Simulation summary

near-interfacial H_i defect in an a-Al₂O₃/a-InGa₃Zn₂O₈ stack, 0.6 Å inside a-Al₂O₃ from interface 1, O coordination number 1 (q = +1) and 2 (q = -1); r²SCAN (remark: one site in one model; one charge is only metastable; the H stays a proton, with its electrons on the stack's own atoms; the same calculation in HSE06 missed its lab check); ε(+1/0) − E_VBM, a-InGa₃Zn₂O₈ 4.38 eV; ε(+1/-1) − E_VBM, a-InGa₃Zn₂O₈ 2.62 eV
an O vacancy near the interface of amorphous HfO2 on amorphous InGa3Zn2O8, 0.7 Å into the amorphous InGa3Zn2O8 from interface 2, at a site bonded to 1 Ga + 1 Hf + 1 Zn; HISS (remark: one site in one model; one charge is only metastable; the glass itself may hold the carrier; not converged with the cell's size; a lower structure may be missing; the same calculation in HSE06 missed its lab check); ε(+2/+1) − E_VBM, a-InGa₃Zn₂O₈ 4.65 eV; ε(+2/0) − E_VBM, a-InGa₃Zn₂O₈ 3.92 eV